Se_Si at the a-Ti0.50Si0.50/Si contact (sample 10, plane 1, site 2, neighbours: 2 Ti, 2 Si) / r2SCAN (VASP, relaxed) / impurity segregation energy from the bulk: -2.13 eV / electron SBH shift: -0.189 eV / dopant-induced volume change: 0.0353 Å^3
P dopant occupying Si site 12 in the amorphous Ti0.50Si0.50 contact film on Si (wide sample 1, neighboring atoms: 7 Ti and 1 Si) / r2SCAN (our DFT code, unrelaxed) / impurity segregation energy from the bulk: -1.05 eV / electron SBH shift: -0.00893 eV
substitutional Se on Si site 2 (1 Ge and 3 Si neighbors) in layer 3 of the a-Ti0.33(Si,Ge)0.67/Si0.5Ge0.5 interface (sample 4) / HSE06 + SOC / impurity segregation energy from the bulk: -1.04 eV / electron SBH shift: -0.206 eV
Ga-doped a-Ti0.50(Si,Ge)0.50/Si0.5Ge0.5 interface (sample 17, dopant on Si site 1 in layer 1, coordination 1 Ti + 1 Ge + 3 Si) / r2SCAN (VASP, relaxed) / impurity segregation energy from the bulk: -0.774 eV / electron SBH shift: 0.160 eV / dopant-induced volume change: -0.322 Å^3
S for Ge in the film (site 6, with 7 Ti and 2 Si as neighbours) at a contact of amorphous Ti0.62(Si,Ge)0.38 on Si0.5Ge0.5, sample 4 / PET-MAD (a learned potential, unrelaxed) / impurity segregation energy from the bulk: -2.16 eV
S_Ge at the a-Ti0.50Ge0.50/Ge contact (sample 2, plane 1, site 3, neighbours: 2 Ti, 4 Ge) / PET-MAD (a learned potential, unrelaxed) / impurity segregation energy from the bulk: -1.30 eV
boron dopant replacing silicon at site 1 of atomic plane 4 (coordinated by 4 Si) at the interface between silicon and amorphous Ti0.50Si0.50, sample 1 / PET-MAD (a learned potential, unrelaxed) / impurity segregation energy from the bulk: -0.215 eV
indium dopant replacing silicon at site 1 of atomic plane 2 (coordinated by 4 Si) at the interface between silicon and amorphous Mo0.33Si0.67, sample 1 / r2SCAN (VASP, relaxed) / impurity segregation energy from the bulk: -0.696 eV / electron SBH shift: 0.208 eV / dopant-induced volume change: 7.15 Å^3
Ga for Si in plane 3 (site 1, with 4 Si as neighbours) at a contact of amorphous Ti0.50Si0.50 on Si, sample 9 / r2SCAN (VASP, relaxed) / impurity segregation energy from the bulk: -1.07 eV / electron SBH shift: 0.255 eV / dopant-induced volume change: -0.714 Å^3
amorphous Ti0.62(Si,Ge)0.38 contact on Si0.5Ge0.5 (sample 1) with the Ge atom at site 1 of layer 1 (coordinated to 1 Ti, 1 Ge and 3 Si) replaced by As / PET-MAD (a learned potential, unrelaxed) / impurity segregation energy from the bulk: -0.307 eV
Sn substituting for Si on the film side of the interface between Si and amorphous Ti0.50Si0.50 (sample 3, site 2, coordinated by 4 Ti and 4 Si) / PET-MAD (a learned potential, unrelaxed) / impurity segregation energy from the bulk: 0.41 eV
S dopant occupying Si site 10 in the amorphous Ti0.50Si0.50 contact film on Si (wide sample 6, neighboring atoms: 5 Ti and 3 Si) / HSE06 + SOC / impurity segregation energy from the bulk: -2.49 eV / electron SBH shift: 0.0135 eV
Al substituting for Si on the film side of the interface between Si and amorphous Ti0.50Si0.50 (sample 1, site 7, coordinated by 6 Ti and 2 Si) / HSE06 + SOC / impurity segregation energy from the bulk: -1.10 eV / electron SBH shift: -0.0222 eV
P for Ge in the film (site 6, with 7 Ti, 1 Ge and 1 Si as neighbours) at a contact of amorphous Ti0.50(Si,Ge)0.50 on Si0.5Ge0.5, sample 4 / HSE06 (VASP, unrelaxed) / impurity segregation energy from the bulk: -1.26 eV / electron SBH shift: 0.0347 eV
C_Ge on the film side of the a-Ti0.50(Si,Ge)0.50/Si0.5Ge0.5 contact (sample 5, site 5, neighbors: 4 Ti + 1 Ge + 1 Si) / r2SCAN (VASP, relaxed) / impurity segregation energy from the bulk: -0.934 eV / electron SBH shift: 0.0139 eV / dopant-induced volume change: -1.85 Å^3
As-doped a-Ti0.50Si0.50/Si contact (wide-cell sample 10, dopant on Si site 1 in plane 4, with 4 Si neighbors) / r2SCAN (VASP, relaxed) / impurity segregation energy from the bulk: -0.468 eV / electron SBH shift: -0.459 eV / dopant-induced volume change: 1.15 Å^3
indium dopant replacing silicon at site 1 of atomic plane 3 (coordinated by 4 Si) at the interface between silicon and amorphous Ti0.50Si0.50, sample 3 / r2SCAN (VASP, relaxed, spin orbit: False) / impurity segregation energy from the bulk: -1.21 eV / electron SBH shift: 0.305 eV / dopant-induced volume change: 9.13 Å^3
P for Si in plane 3 (site 1, with 4 Si as neighbours) at a contact of amorphous Pt0.50Si0.50 on Si, sample 3 / HSE06 + SOC / impurity segregation energy from the bulk: -1.18 eV / electron SBH shift: -0.690 eV
selenium dopant replacing silicon at site 1 of atomic plane 2 (coordinated by 4 Si) at the interface between silicon and amorphous Co0.50Si0.50, sample 2 / HSE06 + SOC / impurity segregation energy from the bulk: -1.68 eV / electron SBH shift: -0.796 eV
B substituting for Ge in plane 3 (site 3, 2 Ge and 2 Si neighbors) at the a-Ti0.50(Si,Ge)0.50/Si0.5Ge0.5 interface, sample 1 / PET-MAD (a learned potential, unrelaxed) / impurity segregation energy from the bulk: -0.0115 eV
In for Si in plane 1 (site 1, with 1 Ti, 1 Ge and 3 Si as neighbours) at a contact of amorphous Ti0.50(Si,Ge)0.50 on Si0.5Ge0.5, sample 17 / PET-MAD (a learned potential, unrelaxed) / impurity segregation energy from the bulk: -0.292 eV
Sb substituting for Ge in plane 4 (site 3, 1 Ge and 3 Si neighbors) at the a-Ti0.50(Si,Ge)0.50/Si0.5Ge0.5 interface, sample 6 / r2SCAN (VASP, relaxed, spin orbit: False) / impurity segregation energy from the bulk: -0.492 eV / electron SBH shift: -0.608 eV / dopant-induced volume change: 7.87 Å^3
Al substituting for Ge in plane 3 (site 4, 2 Ge and 2 Si neighbors) at the a-Ti0.50(Si,Ge)0.50/Si0.5Ge0.5 interface, sample 3 / PET-MAD (a learned potential, unrelaxed) / impurity segregation energy from the bulk: -0.0359 eV
Sn_Ge on the film side of the a-Ti0.33(Si,Ge)0.67/Si0.5Ge0.5 contact (sample 4, site 4, neighbors: 2 Ti + 3 Ge + 1 Si) / r2SCAN (VASP, relaxed) / impurity segregation energy from the bulk: -0.514 eV / electron SBH shift: -0.0243 eV / dopant-induced volume change: 4.45 Å^3